Relaxed structures from a DFT study of Ge on Y's site next to Si on Y's site in Y2O3 (Ia-3)

They can include metastable forms, forms that only their symmetry keeps from distorting, and reference structures, such as a clean host or a free molecule. Many lattices were held, and may come from another functional. Learned potentials proposed many of the starting structures, and made any amorphous part.

A supercell with the defect (1 Ge, 48 O, 1 Si and 30 Y atoms, charge +2), relaxed in r2SCAN:
80
Lattice="0 10.6089 0 0 0 -10.6089 -10.6089 0 0" pbc="T T T"
Y -5.269 5.307 -10.569
Ge -7.994 7.963 -10.548
O -6.851 1.342 -9.576
O -3.804 3.919 -9.562
O -8.941 6.774 -9.564
O -1.481 9.23 -9.642
O -6.753 8.852 -9.549
O -0.983 1.458 -9.275
O -9.531 3.833 -9.266
O -3.969 0.987 -9.163
O -4.253 6.814 -9.219
O -6.681 4.228 -9.127
O -1.332 6.337 -9.13
O -9.401 9.684 -8.937
Y -5.291 2.614 -8.278
Y 0.001 7.992 -8.267
Y -7.701 10.594 -7.973
Y -2.299 10.592 -7.991
Y -8.265 5.303 -7.922
Y -2.965 5.293 -7.947
Y -10.607 2.655 -7.626
Y -5.306 7.905 -7.616
O -9.227 1.054 -6.811
O -1.37 4.261 -6.775
O -3.974 9.555 -6.828
O -6.351 1.474 -6.65
O -4.252 3.804 -6.678
O -6.679 6.356 -6.735
O -9.521 6.845 -6.651
O -1.059 9.123 -6.671
O -1.518 1.362 -6.366
O -9.11 3.969 -6.381
O -3.824 6.692 -6.352
O -6.83 9.213 -6.41
Y -0.009 0.094 -5.27
Y -8.022 2.34 -5.321
Y -2.654 2.984 -5.288
Y -5.286 5.281 -5.28
Y -0.008 5.327 -5.285
Y -7.901 7.632 -5.277
Y -2.617 8.293 -5.284
Y -5.32 10.576 -5.336
O -3.899 1.363 -4.245
O -9.807 1.781 -4.206
O -6.821 3.919 -4.229
O -1.445 6.725 -4.22
O -1.099 3.872 -3.897
O -6.352 6.776 -3.891
O -4.244 9.109 -3.927
O -3.953 4.236 -3.781
O -9.217 6.454 -3.789
O -1.292 9.56 -3.759
O -6.943 0.977 -3.69
O -8.785 9.593 -3.692
Y -5.335 2.665 -2.979
Y -10.518 7.991 -2.854
Si -7.906 0.018 -2.683
Y -7.644 5.305 -2.659
Y -2.326 5.326 -2.652
Y -2.995 10.601 -2.648
Y -10.604 2.607 -2.406
Y -5.348 8.007 -2.331
O -6.738 9.802 -1.832
O -8.791 0.966 -1.603
O -1.321 1.01 -1.493
O -9.216 4.163 -1.511
O -4 6.378 -1.497
O -4.289 1.488 -1.382
O -6.345 3.894 -1.363
O -1.056 6.819 -1.377
O -1.487 3.934 -1.038
O -3.903 9.243 -1.037
O -6.951 6.85 -0.941
O -9.296 8.644 -0.946
Y -5.396 0.029 -0.092
Y -2.62 2.278 -0.011
Y -7.901 3.006 -0.009
Y -0.017 5.279 -0.036
Y -2.666 7.624 -0.008
Y -10.513 10.494 -0.009

A supercell with the defect (1 Ge, 48 O, 1 Si and 30 Y atoms, charge +2), relaxed in HSE06:
80
Lattice="0 10.6089 0 0 0 -10.6089 -10.6089 0 0" pbc="T T T"
Y -5.262 5.309 -10.567
Y -10.521 10.488 -10.607
Ge -7.997 7.956 -10.549
O -6.853 1.346 -9.574
O -3.808 3.922 -9.56
O -8.938 6.778 -9.558
O -6.772 8.851 -9.557
O -1.483 9.229 -9.634
O -0.994 1.459 -9.271
O -9.532 3.837 -9.263
O -3.969 0.995 -9.167
O -4.251 6.813 -9.216
O -6.68 4.231 -9.128
O -1.336 6.339 -9.132
O -9.416 9.696 -8.927
Y -5.291 2.612 -8.279
Y -0.001 7.997 -8.264
Y -7.706 10.592 -7.973
Y -2.301 10.594 -7.99
Y -8.27 5.303 -7.919
Y -2.967 5.29 -7.947
Y 0.001 2.654 -7.623
Y -5.299 7.894 -7.604
O -9.229 1.055 -6.808
O -1.372 4.258 -6.772
O -3.973 9.551 -6.827
O -6.353 1.467 -6.654
O -4.25 3.802 -6.677
O -6.678 6.349 -6.728
O -9.522 6.841 -6.652
O -1.063 9.127 -6.669
O -1.519 1.364 -6.365
O -9.113 3.967 -6.383
O -3.828 6.688 -6.352
O -6.826 9.206 -6.413
Y -0.018 0.106 -5.27
Y -8.027 2.337 -5.322
Y -2.654 2.988 -5.288
Y -5.285 5.275 -5.277
Y -0.008 5.326 -5.286
Y -7.893 7.616 -5.282
Y -2.612 8.293 -5.282
Y -5.319 10.572 -5.343
O -3.906 1.362 -4.246
O -9.815 1.793 -4.214
O -6.817 3.917 -4.228
O -1.44 6.723 -4.221
O -1.1 3.879 -3.896
O -6.35 6.769 -3.889
O -4.239 9.107 -3.93
O -3.951 4.235 -3.782
O -9.214 6.452 -3.791
O -1.294 9.556 -3.759
O -6.946 0.984 -3.696
O -8.782 9.591 -3.69
Y -5.334 2.667 -2.982
Y -10.516 7.984 -2.856
Si -7.904 0.019 -2.689
Y -7.64 5.303 -2.66
Y -2.321 5.326 -2.652
Y -3 10.602 -2.649
Y -10.603 2.609 -2.409
Y -5.345 8.009 -2.333
O -6.723 9.812 -1.848
O -8.79 0.959 -1.61
O -1.325 1.018 -1.494
O -9.214 4.162 -1.505
O -3.994 6.381 -1.491
O -4.285 1.487 -1.384
O -6.344 3.903 -1.362
O -1.057 6.82 -1.377
O -1.482 3.937 -1.038
O -3.91 9.245 -1.039
O -6.953 6.858 -0.944
O -9.298 8.641 -0.933
Y -5.398 0.038 -0.101
Y -2.619 2.278 -0.012
Y -7.892 3.024 0.001
Y -0.023 5.276 -0.034
Y -2.667 7.622 -0.006

A supercell with the defect (1 Ge, 48 O, 1 Si and 30 Y atoms, charge +2), relaxed in PBEsol:
80
Lattice="0 10.6089 0 0 0 -10.6089 -10.6089 0 0" pbc="T T T"
Y -7.893 3.022 -10.607
Y -5.266 5.309 -10.568
Y -10.524 10.49 -10.607
Ge -7.998 7.971 -10.548
O -6.842 1.349 -9.571
O -3.814 3.92 -9.561
O -8.95 6.772 -9.559
O -1.479 9.227 -9.632
O -6.752 8.865 -9.544
O -0.991 1.453 -9.269
O -9.529 3.841 -9.26
O -3.965 0.996 -9.167
O -4.247 6.807 -9.215
O -6.682 4.228 -9.131
O -1.336 6.338 -9.137
O -9.404 9.681 -8.934
Y -5.291 2.614 -8.283
Y -0.002 7.993 -8.267
Y -7.695 10.594 -7.973
Y -2.295 10.594 -7.988
Y -8.272 5.302 -7.92
Y -2.971 5.292 -7.948
Y -10.607 2.657 -7.621
Y -5.296 7.899 -7.604
O -9.226 1.057 -6.81
O -1.373 4.259 -6.769
O -3.968 9.553 -6.817
O -6.353 1.468 -6.653
O -4.249 3.809 -6.679
O -6.68 6.353 -6.73
O -9.52 6.833 -6.654
O -1.064 9.131 -6.673
O -1.509 1.367 -6.367
O -9.12 3.965 -6.383
O -3.831 6.692 -6.353
O -6.818 9.208 -6.415
Y -0.014 0.103 -5.272
Y -8.024 2.337 -5.323
Y -2.654 2.991 -5.289
Y -5.286 5.278 -5.278
Y -0.009 5.325 -5.286
Y -7.894 7.619 -5.285
Y -2.614 8.299 -5.281
Y -5.318 10.574 -5.34
O -3.903 1.365 -4.245
O -9.804 1.783 -4.206
O -6.813 3.918 -4.227
O -1.44 6.723 -4.217
O -1.1 3.873 -3.896
O -6.352 6.77 -3.891
O -4.239 9.114 -3.926
O -3.95 4.234 -3.787
O -9.214 6.454 -3.797
O -1.297 9.556 -3.768
O -6.94 0.984 -3.697
O -8.798 9.583 -3.702
Y -5.333 2.667 -2.984
Y -10.522 7.983 -2.865
Si -7.917 0.017 -2.684
Y -7.64 5.304 -2.66
Y -2.319 5.324 -2.651
Y -3.001 10.603 -2.65
Y -10.601 2.606 -2.4
Y -5.344 8.008 -2.329
O -6.73 9.802 -1.827
O -8.812 0.968 -1.598
O -1.328 1.017 -1.487
O -9.213 4.159 -1.503
O -3.996 6.382 -1.49
O -4.284 1.484 -1.384
O -6.344 3.901 -1.364
O -1.06 6.812 -1.38
O -1.479 3.934 -1.039
O -9.311 8.649 -0.951
O -3.903 9.244 -1.041
O -6.946 6.85 -0.947
Y -5.39 0.036 -0.096
Y -2.619 2.274 -0.011
Y -0.02 5.276 -0.036
Y -2.665 7.617 -0.007

A supercell with the defect (1 Ge, 48 O, 1 Si and 30 Y atoms, charge +2), relaxed in RPBE:
80
Lattice="0 10.6089 0 0 0 -10.6089 -10.6089 0 0" pbc="T T T"
Y -5.269 5.306 -10.569
Ge -7.992 7.974 -10.547
O -6.858 1.337 -9.58
O -3.8 3.922 -9.568
O -8.945 6.762 -9.563
O -1.483 9.235 -9.646
O -6.723 8.85 -9.536
O -0.976 1.466 -9.278
O -9.536 3.819 -9.27
O -3.97 0.984 -9.154
O -4.255 6.821 -9.222
O -6.682 4.228 -9.122
O -1.329 6.331 -9.122
O -9.391 9.677 -8.942
Y -5.291 2.615 -8.278
Y 0.001 7.99 -8.266
Y -7.696 10.595 -7.973
Y -2.298 10.592 -7.99
Y -8.264 5.301 -7.921
Y -2.966 5.294 -7.949
Y -10.607 2.654 -7.627
Y -5.307 7.908 -7.62
O -9.228 1.047 -6.819
O -1.368 4.265 -6.782
O -3.977 9.563 -6.837
O -4.257 3.798 -6.676
O -6.68 6.354 -6.744
O -1.054 9.118 -6.669
O -6.343 1.483 -6.646
O -9.528 6.854 -6.644
O -1.522 1.357 -6.36
O -9.106 3.971 -6.377
O -3.82 6.692 -6.351
O -6.835 9.219 -6.404
Y -0.004 0.09 -5.268
Y -8.02 2.341 -5.322
Y -2.654 2.983 -5.289
Y -5.288 5.283 -5.282
Y -0.009 5.328 -5.286
Y -7.904 7.638 -5.275
Y -2.617 8.291 -5.286
Y -5.316 10.576 -5.338
O -3.887 1.36 -4.249
O -9.806 1.783 -4.206
O -6.826 3.924 -4.235
O -1.456 6.72 -4.224
O -1.098 3.865 -3.897
O -6.349 6.784 -3.897
O -4.245 9.1 -3.931
O -3.957 4.241 -3.776
O -9.222 6.45 -3.783
O -1.289 9.562 -3.752
O -6.93 0.983 -3.687
O -8.784 9.587 -3.714
Y -5.333 2.666 -2.979
Y -10.523 7.989 -2.856
Si -7.91 0.016 -2.681
Y -7.645 5.304 -2.661
Y -2.328 5.325 -2.651
Y -2.991 10.601 -2.649
Y -10.604 2.606 -2.406
Y -5.344 8.004 -2.332
O -6.735 9.793 -1.821
O -8.794 0.973 -1.586
O -1.319 1.007 -1.499
O -9.219 4.164 -1.518
O -4.002 6.373 -1.504
O -4.289 1.494 -1.377
O -6.341 3.884 -1.362
O -1.055 6.824 -1.376
O -1.493 3.938 -1.031
O -9.309 8.652 -0.96
O -3.891 9.245 -1.032
O -6.947 6.839 -0.947
Y -5.389 0.029 -0.087
Y -2.619 2.28 -0.01
Y -7.903 3 -0.01
Y -0.018 5.276 -0.035
Y -2.665 7.625 -0.008
Y -10.511 10.499 -0.01
